Calculated properties

rev-vdW-DF2//r²SCAN+rVV10 run on HNCO adsorbed on silanol-terminated α-cristobalite SiO2(101), 4.9 single (non-geminal) silanols per nm², coverage 0.61 per nm², intact (remark: the same calculation in r2SCAN+rVV10 missed its lab check; at best metastable, as a reacted form is lower in r2SCAN+rVV10) finished: energy of adsorption, negative when adsorption is favorable = -0.52 eV
r²SCAN+rVV10 run on HfF4 on the hydroxylated (-111) facet of monoclinic-phase HfO2 bearing both terminal (2.3 nm⁻²) and bridging (2.3 nm⁻²) OH, coverage 0.76 per nm², intact (remark: not checked against measurements) finished: energy of adsorption, negative when adsorption is favorable = -3.60 eV
r²SCAN+rVV10//rev-vdW-DF2 run on NHNH adsorbed on the Ru (10-15) facet (remark: the same calculation in rev-vdW-DF2 missed its lab check) finished: Ead (negative = bound) = -3.49 eV, ΔEf [NH3(g)/H2(g) reference] = 0.09 eV
rev-vdW-DF2//r²SCAN+rVV10 run on pyrrolidine adsorbed on hydroxylated α-Al2O3(0001), with 15.3 bridging OH per nm², coverage 0.73 per nm², intact (remark: not checked against measurements) finished: energy of adsorption, negative when adsorption is favorable = -0.67 eV
r²SCAN+rVV10 run on clean p(2×2) Si(100) with tilted (buckled) surface dimers and adsorbed HI, coverage 0.85 per nm², intact (remark: this method missed its lab check; at best metastable, as a reacted form is lower in r2SCAN+rVV10) finished: energy of adsorption, negative when adsorption is favorable = -0.24 eV
rev-vdW-DF2 run on Mo(NtBu)2(NMe2)2 adsorbed on Mo(110), with half a layer of O in threefold hollows (2×1), coverage 0.55 per nm², intact (remark: not checked against measurements) finished: energy of adsorption, negative when adsorption is favorable = -2.05 eV
ωB97M-V//r²SCAN+rVV10 run on XeF2 on fluorinated rutile TiO2(110) (5.2 terminal F and 5.2 bridging F per nm²), coverage 0.87 per nm², intact (remark: not checked against measurements; depends on the slab's thickness; the surface is metastable, as it has a lower form) finished: energy of adsorption, negative when adsorption is favorable = -0.32 eV
optB88-vdW//rev-vdW-DF2 run on SiH3F adsorbed on the Ni/Si-terminated NiSi(111) surface (remark: the same calculation in rev-vdW-DF2 missed its lab check) finished: Ead (negative = bound) = -0.34 eV, formation energy relative to HF(g), SiH4(g) and H2(g) = -1.51 eV
ωB97M-V//r²SCAN+rVV10 run on Hf(NMe2)4 adsorbed on β-Si3N4(0001) with 6.0 NH2 and 6.0 NH per nm², coverage 0.67 per nm², intact (remark: not checked against measurements) finished: energy of adsorption, negative when adsorption is favorable = -0.96 eV
r²SCAN+rVV10 run on MeOH adsorbed on TiN(111), with a full layer of O in the places of the next N, and H on one O in three, coverage 1.08 per nm², intact (remark: not checked against measurements; an idealized termination) finished: energy of adsorption, negative when adsorption is favorable = -0.71 eV